DFT results

We ran r²SCAN on monoclinic NaNiO$_2$ and found that its shear elastic modulus is 81 GPa and its Young's modulus is 202 GPa.

When GdNi$_4$B in No. 191 is calculated with r²SCAN, the cell volume per atom is 12.3 Å³ per atom.

When MnCo$_5$Ga$_2$ in No. 123 is calculated with r²SCAN, the cell volume per atom is 11.5 Å³ per atom.

When RbKSiO$_3$(11-1) in No. 12 is calculated with r²SCAN, the specific surface energy is 0.32 J/m2.